Task: estimate the r2SCAN+rVV10 result for sodium tetrathiotantalate (Na3TaS4) (P-421c, no. 114).
Answer: volume 23 Å³/atom

Task: estimate the r²SCAN result for the actinium cadmium oxide Ac2CdO4 (Fd-3m, no. 227) (without spin polarization).
Answer: volume 20 Å³/atom

Q: What does r²SCAN give for intermetallic Mn6PtAu2 (Immm, no. 71)?
A: The formation energy is -0.4 eV/atom.

Q: What does r²SCAN give for Ca2MgAg (Fm-3m)?
A: The density is 3.17 g/cm³, the energy above competing phases is 96 meV/atom, the cohesive energy is 2.31 eV/atom and the states at Fermi level is 0.79 per eV per atom.

Task: estimate the r2SCAN+U result for trirutile LiMgFeF6 (P42nm, no. 102).
Answer: density 3.44 g/cm³ and energy above competing phases -11 meV/atom

Task: estimate the r2SCAN+U result for the lithium manganese fluoride LiMn2F5 (Cmcm, no. 63).
Answer: volume 14 Å³/atom

Q: What does r²SCAN give for Rb2Ni5Se5 (Pmmm)?
A: The calculated band gap is 0.0 eV.

Q: What does r2SCAN+rVV10 give for thulium(III) telluride (Tm2Te3) (R-3m, no. 166) (without spin polarization)?
A: The formation energy is -1.6 eV/atom.

Task: estimate the GGA-PBE result for the calcium beryllium fluoride CaBe2F6 (C2/c, no. 15).
Answer: density 2.31 g/cm³, energy above competing phases 35 meV/atom and cohesive energy 5.27 eV/atom

Q: What does r²SCAN give for the silver mercury chloride Ag7Hg2Cl11 (C2/m, no. 12)?
A: The volume is 25 Å³/atom.

Task: estimate the GGA-PBE result for Li2TiO3 (Cmcm).
Answer: formation energy -2.6 eV/atom
In the lab, Li2TiO3 (C2/c) shows a formation enthalpy of -1670.7 kJ/mol, or -2.8859 eV/atom (298.15 K).

Q: What does GGA-PBE give for intermetallic Ti8Sn (Cmcm, no. 63)?
A: The formation energy is -0.1 eV/atom.